Compound, Functional, Result
hexagonal copper scandium oxide (10-10)/orthorhombic platinum tetrafluoride (110) heterointerface, r2SCAN+rVV10 with HSE06 band edges, VBM of CuScO2 relative to PtF4 1.11 eV; CBM of CuScO2 relative to PtF4 1.46 eV
monoclinic tantalum pentoxide (110)/cubic gallium nitride (110) heterointerface, r2SCAN+rVV10 with HSE06 band edges, VBM of Ta2O5 relative to GaN -1.37 eV; CBM of Ta2O5 relative to GaN 0.31 eV